Computed values

## La4AuZn3 [P4/mmm]
r2SCAN results
number of electrons in occupied 3d states per Zn atom: 9.9
Zn 3d-band center vs. EF (occupied states): -7.17 eV

## RuHCl5 [C2/c]
r²SCAN+rVV10 results
number of electrons in occupied 4d states per Ru atom: 6.4
DOS-weighted average of E − E_VBM over occupied Ru 4d states: -2.99 eV
number of electrons in occupied 1s states per H atom: 0.5
DOS-weighted average of E − E_VBM over occupied H 1s states: -6.31 eV
number of electrons in occupied 3p states per Cl atom: 5.3
DOS-weighted average of E − E_VBM over occupied Cl 3p states: -2.71 eV

## La2YAl3 [Cmmm, No. 65]
r2SCAN results
number of electrons in occupied 5d states per La atom: 2.4
La 5d-band center vs. EF (occupied states): -1.97 eV
number of electrons in occupied 4f states per La atom: 0.2
La 4f-band center vs. EF (occupied states): -1.08 eV
number of electrons in occupied 4d states per Y atom: 2.1
Y 4d-band center vs. EF (occupied states): -2.02 eV

## NdZnSn [P6_3/mmc, No. 194]
r2SCAN results
number of electrons in occupied 5d states per Nd atom: 2.4
Nd 5d-band center vs. EF (occupied states): -2.25 eV
number of electrons in occupied 3d states per Zn atom: 9.9
Zn 3d-band center vs. EF (occupied states): -7.70 eV
number of electrons in occupied 5s states per Sn atom: 1.4
Sn 5s-band center vs. EF (occupied states): -7.79 eV

## Pt2ZnIn [P4/mmm, No. 123]
r2SCAN results
number of electrons in occupied 5d states per Pt atom: 9.2
Pt 5d-band center vs. EF (occupied states): -3.71 eV
number of electrons in occupied 3d states per Zn atom: 10
Zn 3d-band center vs. EF (occupied states): -7.66 eV
number of electrons in occupied 5s states per In atom: 1.0
In 5s-band center vs. EF (occupied states): -7.52 eV

## Ba5Au5Zn2 [C2/m, No. 12]
r2SCAN results
number of electrons in occupied 5p states per Ba atom: 6.0
Ba 5p-band center vs. EF (occupied states): -14.21 eV
number of electrons in occupied 5d states per Au atom: 9.8
Au 5d-band center vs. EF (occupied states): -4.57 eV
number of electrons in occupied 3d states per Zn atom: 10
Zn 3d-band center vs. EF (occupied states): -7.68 eV

## Sc10Ga3Sb3 [P-62m, No. 189]
r2SCAN results
number of electrons in occupied 5s states per Sb atom: 1.5
Sb 5s-band center vs. EF (occupied states): -10.25 eV
number of electrons in occupied 5p states per Sb atom: 3.9
Sb 5p-band center vs. EF (occupied states): -3.43 eV

## Ba3Pd2Zn3 [Cmcm, No. 63]
r2SCAN results
number of electrons in occupied 5p states per Ba atom: 6.0
Ba 5p-band center vs. EF (occupied states): -14.15 eV
number of electrons in occupied 4d states per Pd atom: 9.7
Pd 4d-band center vs. EF (occupied states): -2.96 eV
number of electrons in occupied 3d states per Zn atom: 10
Zn 3d-band center vs. EF (occupied states): -7.36 eV

## Mg5PdAu2In2 [P4/mbm, No. 127]
r2SCAN results
number of electrons in occupied 4d states per Pd atom: 9.7
Pd 4d-band center vs. EF (occupied states): -3.42 eV
number of electrons in occupied 5d states per Au atom: 9.8
Au 5d-band center vs. EF (occupied states): -5.26 eV
number of electrons in occupied 5s states per In atom: 1.5
In 5s-band center vs. EF (occupied states): -5.22 eV

## Ti4PdIn5 [P4/mmm, No. 123]
r2SCAN results
number of electrons in occupied 5p states per In atom: 2.4
In 5p-band center vs. EF (occupied states): -3.21 eV

## Rb2MgGeCl6 [Fm-3m, No. 225]
r²SCAN+rVV10 results
number of electrons in occupied 4p states per Rb atom: 6.0
DOS-weighted average of E − E_VBM over occupied Rb 4p states: -9.62 eV
number of electrons in occupied 4s states per Ge atom: 1.9
DOS-weighted average of E − E_VBM over occupied Ge 4s states: -5.42 eV
number of electrons in occupied 4p states per Ge atom: 1.5
number of electrons in occupied 3p states per Cl atom: 5.6

## Y3Zn3Sn2 [Cmcm]
r2SCAN results
number of electrons in occupied 5p states per Sn atom: 3.5
Sn 5p-band center vs. EF (occupied states): -2.74 eV

## AgZn2WO6 [P1, No. 1]
r2SCAN results
number of electrons in occupied 2p states per O atom: 5.0
DOS-weighted average of E − E_VBM over occupied O 2p states: -3.43 eV

## Ba3PbF8 [I4/mmm, No. 139]
r2SCAN results
number of electrons in occupied 2p states per F atom: 5.8
DOS-weighted average of E − E_VBM over occupied F 2p states: -1.91 eV

## Na4Ce3NpS8 [R-3m, No. 166]
r2SCAN results
number of electrons in occupied 5d states per Ce atom: 1.7
number of electrons in occupied 4f states per Ce atom: 1.2
DOS-weighted average of E − E_VBM over occupied Ce 4f states: -0.31 eV
number of electrons in occupied 6d states per Np atom: 1.9
number of electrons in occupied 5f states per Np atom: 4.2
DOS-weighted average of E − E_VBM over occupied Np 5f states: -0.82 eV

## NbRhP [Pnma, No. 62]
r2SCAN results
number of electrons in occupied 4d states per Nb atom: 4.3
Nb 4d-band center vs. EF (occupied states): -3.20 eV
number of electrons in occupied 4d states per Rh atom: 8.2
Rh 4d-band center vs. EF (occupied states): -3.81 eV
number of electrons in occupied 3p states per P atom: 3.5
P 3p-band center vs. EF (occupied states): -5.76 eV

## Ce2YN3 [Immm, No. 71]
r2SCAN results
number of electrons in occupied 5d states per Ce atom: 1.7
Ce 5d-band center vs. EF (occupied states): -3.01 eV
number of electrons in occupied 4f states per Ce atom: 1.0
Ce 4f-band center vs. EF (occupied states): -1.03 eV
number of electrons in occupied 4d states per Y atom: 1.4
Y 4d-band center vs. EF (occupied states): -2.82 eV

## orthorhombic NH4H2PO4
r²SCAN+rVV10 results
number of electrons in occupied 2p states per O atom: 5.0
DOS-weighted average of E − E_VBM over occupied O 2p states: -2.61 eV

## CsKMg2Bi2 [P4mm, No. 99]
r²SCAN+rVV10 results
number of electrons in occupied 5p states per Cs atom: 6.0
DOS-weighted average of E − E_VBM over occupied Cs 5p states: -9.40 eV
number of electrons in occupied 3p states per K atom: 6.0
DOS-weighted average of E − E_VBM over occupied K 3p states: -15.13 eV
number of electrons in occupied 6s states per Bi atom: 1.8
DOS-weighted average of E − E_VBM over occupied Bi 6s states: -10.15 eV

## AgAuIn2S4 [I-42m, No. 121]
r²SCAN+rVV10 results
number of electrons in occupied 4d states per Ag atom: 9.8
DOS-weighted average of E − E_VBM over occupied Ag 4d states: -3.36 eV
number of electrons in occupied 5d states per Au atom: 9.7
DOS-weighted average of E − E_VBM over occupied Au 5d states: -3.06 eV
number of electrons in occupied 5s states per In atom: 1.0
DOS-weighted average of E − E_VBM over occupied In 5s states: -7.07 eV

## Nb2BeB [Amm2, No. 38]
r2SCAN results
number of electrons in occupied 4d states per Nb atom: 4.0
Nb 4d-band center vs. EF (occupied states): -1.96 eV
number of electrons in occupied 2p states per B atom: 2.5
B 2p-band center vs. EF (occupied states): -2.75 eV

## Mn2CrGa [P4/mmm]
r2SCAN results
number of electrons in occupied 4p states per Ga atom: 2.9
Ga 4p-band center vs. EF (occupied states): -3.49 eV

## Be3Mn4Si3O12Te [P-43n, No. 218]
r²SCAN+U results
number of electrons in occupied 3d states per Mn atom: 5.2
DOS-weighted average of E − E_VBM over occupied Mn 3d states: -2.45 eV
number of electrons in occupied 3p states per Si atom: 0.9
DOS-weighted average of E − E_VBM over occupied Si 3p states: -5.43 eV
number of electrons in occupied 2p states per O atom: 5.2
DOS-weighted average of E − E_VBM over occupied O 2p states: -3.97 eV

## Ba4AlNbO8 [Cmmm, No. 65]
r2SCAN results
number of electrons in occupied 2p states per O atom: 5.2
DOS-weighted average of E − E_VBM over occupied O 2p states: -1.99 eV